DFT results

TiSnO<sub>3</sub> (I4/m) / r2SCAN+rVV10 / hole eff. mass (ab plane) 0.69 m0 / hole mass parallel to the c-axis 1.8 m0
AgZnIn (P4/nmm) / r2SCAN (remark: elastically unstable) / crystallographic density D<sub>x</sub> 8.32 g/cm^3
LaYZn2Ga2 (P-3m1) / r2SCAN / magnitude of C<sub>Q</sub>(Ga) 16.2 MHz / highest-frequency Ga NQR line 8.08 MHz
Sr<sub>2</sub>(OH)<sub>2</sub>BrCl (P3m1) / r2SCAN / energy above the ground-state hull 1 meV atom⁻¹ / atomisation energy per atom 4.35 eV per atom / crystallographic density D<sub>x</sub> 3.48 g/cm^3
Ba(NH2)2 (I41/amd) / r2SCAN+SOC / valence-band spin splitting 0.00 meV / coefficient α of the SOC-induced valence-band spin splitting 0.00 eV Å / conduction-band spin splitting 0.00 meV / conduction band spin splitting parameter α<sub>c</sub> 0.00 eV Å
Y<sub>2</sub>Cu<sub>2</sub>Sn (Immm) / r2SCAN / electric field gradient V<sub>zz</sub> at Sn 0.87 ×10²¹ V/m² / EFG asymmetry parameter η at the Sn site 0.27
Y2InS (R3m) / r2SCAN+rVV10 / ε<sub>1</sub> at 633 nm -0.47 / ε<sub>2</sub> at 633 nm 16
CaRh<sub>2</sub>Al<sub>2</sub> (P4/nmm) / r2SCAN / minimum Rh–Al interatomic distance 2.44 Å / minimum Ca–Rh interatomic distance 3.16 Å